spinel In2MgSe4, gap: G0W0, wavelength: 589, thickness: 500; r2SCAN+rVV10 with independent particles and G0W0's gap, at long wavelengths; static refractive index in the independent-particle approximation: 2.58; independent-particle birefringence Δn in the long-wavelength limit: 0.000
monoclinic Ag2FeNiO4 in No. 12; r2SCAN+U; V/N: 12 Å³ per atom
rhombohedral BiI2Sn in No. 166; r2SCAN; high-frequency dielectric constant ε_∞ (r2SCAN): 10.07
orthorhombic BaCoO2 in No. 64; r2SCAN; formation energy per atom: -2.0 eV atom⁻¹
monoclinic RbSb in No. 14; HSE06; calculated smallest valence-to-conduction band separation at the same k-point: 1.23 eV; vs experiment: RbSb (P212121): band gap 0.88 eV
orthorhombic CuPZr in No. 62; r2SCAN; D_calc: 6.91 g/cm3; formation energy with respect to competing phases: 141 meV atom⁻¹; density of states at the Fermi energy: 0.20 per eV per atom
cubic CFe3Ti3 in No. 227; r2SCAN; largest local moment: 2.53 Bohr magnetons; saturation magnetisation μ_0M_s: 0.59 T; magnitude of the spin polarization at the Fermi level: 22 %; energy of the lowest non-ferromagnetic order relative to the ferromagnetic state: 202 meV per magnetic atom
monoclinic BF6H2K in No. 15; r2SCAN+rVV10; magnetic moment per atom: 0.0 μB per atom
orthorhombic C2UW in No. 62; r2SCAN; D_calc: 14.58 g/cm3; formation energy with respect to competing phases: -168 meV atom⁻¹; cohesive energy per atom: 7.54 eV atom⁻¹; density of states at the Fermi energy: 0.56 per eV per atom
rhombohedral Mg2MnO6Re in No. 146; r2SCAN; V/N: 11 Å³ per atom
O6OsSr2Zn double perovskite; r2SCAN; V/N: 12 Å³ per atom
YAu2Ge2 in I4/mmm; r2SCAN; V/N: 20 Å³ per atom